1. copper (Cu) (space group Fm-3m), solute Pd on the (111) surface, unreconstructed stepped (332) slab, type-B close-packed step edge with a triangular microfacet, terraces 11.7 Å across, 7.6 Å of step per Pd atom: r2SCAN+rVV10 on rescaled PBEsol geometries (remark: this method missed its lab check; the binding is too near zero to tell its sign) binding energy to the step (from its best terrace site to its best step site, positive if it gathers at steps) -0.05 eV, change in the step energy per length (on moving the Pd from the terrace to the step) 6 meV/Å, log10 of the ratio of its best step site's occupancy to its best terrace site's (dilute Boltzmann estimate at 25 °C) -0.8, log10 of the ratio of its best step site's occupancy to its best terrace site's (dilute Boltzmann estimate at 200 °C) -0.5, log10 of the ratio of its best step site's occupancy to its best terrace site's (dilute Boltzmann estimate at 400 °C) -0.4
2. tungsten (W) (space group Im-3m), adsorbed atomic Cl on the (110) surface, surface: vicinal (5 4 -1) (no reconstruction), step-edge direction: [1-11], terrace width: 11.6 Å, coverage: 1 Cl per 8.2 Å of step: DFT-PBEsol (remark: the same calculation in r2SCAN+rVV10 missed its lab check) binding energy to the step (from its best terrace site to its best step site, positive if it gathers at steps) 0.54 eV, change in the step energy per length (on moving the Cl from the terrace to the step) -66 meV/Å, log10 of the ratio of its best step site's occupancy to its best terrace site's (dilute Boltzmann estimate at 25 °C) 9.2, log10 of the ratio of its best step site's occupancy to its best terrace site's (dilute Boltzmann estimate at 200 °C) 5.8, log10 of the ratio of its best step site's occupancy to its best terrace site's (dilute Boltzmann estimate at 400 °C) 4.1